DFT results

When intermetallic ScHfIr<sub>2</sub> [P4/mmm, tetragonal] is calculated with r2SCAN+SOC (remark: doubtful), the average DOS within approximately ±0.4 eV of the Fermi level is 0.471 states/eV per atom.
When a tin-for-phosphorus substitution (Sn<sub>P</sub>) (site 1 of 3) in Ga<sub>2</sub>Al<sub>6</sub>N<sub>5</sub>P<sub>3</sub> [Cm, monoclinic] (1 of 9 replaced) is calculated with r2SCAN-L, the average DOS within approximately ±0.4 eV of the Fermi level is 0.118 states/eV per atom.
We ran r2SCAN+D3(BJ)-ATM on Ba5LaO6 [C2/m] and found that its average DOS within approximately ±0.4 eV of the Fermi level is 0.193 states/eV per atom.
We ran r2SCAN+SOC on intermetallic Sr<sub>2</sub>InAu<sub>3</sub>Sn<sub>4</sub> [P-4m2, tetragonal] and found that its average DOS within approximately ±0.4 eV of the Fermi level is 0.262 states/eV per atom.
When GeSi<sub>7</sub>C<sub>7</sub>Sn [P3m1, trigonal] is calculated with GFN1-xTB (tight binding), the average DOS within approximately ±0.4 eV of the Fermi level is 0.084 states/eV per atom.
We ran DFT-PBEsol on a silicon-for-gallium substitution (Si<sub>Ga</sub>) in intermetallic TaPt<sub>9</sub>Ga<sub>2</sub> [P4/mmm, tetragonal] (1 of 8 replaced) and found that its average DOS within approximately ±0.4 eV of the Fermi level is 0.393 states/eV per atom.
We ran DFT-r2SCAN on a zinc-for-molybdenum substitution (Zn<sub>Mo</sub>) in molybdenum gallium carbide (Mo<sub>2</sub>Ga<sub>2</sub>C) [P6<sub>3</sub>/mmc, hexagonal] (1 of 16 replaced) and found that its average DOS within approximately ±0.4 eV of the Fermi level is 0.358 states/eV per atom.
We ran HISS on Ta<sub>3</sub>WS<sub>6</sub>Te<sub>2</sub> [P1, triclinic] and found that its average DOS within approximately ±0.4 eV of the Fermi level is 0.375 states/eV per atom.
When a phosphorus-for-boron substitution (P<sub>B</sub>) in aluminum boride (AlB<sub>2</sub>) [P6/mmm, hexagonal] (1 of 48 replaced) is calculated with r2SCAN+D4, the average DOS within approximately ±0.4 eV of the Fermi level is 0.130 states/eV per atom.
We ran HISS on a fluorine-for-oxygen substitution (F<sub>O</sub>) in cubic CuRh<sub>2</sub>O<sub>4</sub> (1 of 16 replaced) and found that its average DOS within approximately ±0.4 eV of the Fermi level is 0.001 states/eV per atom, its total spin moment per cell is 3 Bohr magnetons and its maximum local spin moment is 0.798 Bohr magnetons.
We ran DFT-r2SCAN on intermetallic ScFe<sub>2</sub>Al<sub>4</sub> [I4/mmm, tetragonal] and found that its average DOS within approximately ±0.4 eV of the Fermi level is 0.511 states/eV per atom, its DOS spin polarization near E<sub>F</sub> is -14.69 % and its maximum local spin moment is 2.294 Bohr magnetons.
When a rhodium-for-silicon substitution (Rh<sub>Si</sub>) (next to 6 Co and 3 Ti) in titanium cobalt silicide (TiCoSi) [P31m, trigonal] (1 of 9 replaced) is calculated with vdW-DF2, the average DOS within approximately ±0.4 eV of the Fermi level is 0.873 states/eV per atom.